DFT results

Within HSE, an aluminum atom occupying an antimony lattice site in stibnite Sb$_2$S$_3$ (#62) (4c site, 5-fold coordinated by sulfur, average site–S distance 2.70 Å) is found to have a nearest-neighbor Al-S distance (charge state 0) of 2.24 angstrom, an Al displacement from the ideal lattice site, charge state 0 of 0.65 angstrom, a nearest-neighbor Al-S distance (charge state -2) of 2.33 angstrom and an Al displacement from the ideal lattice site, charge state -2 of 0.31 angstrom.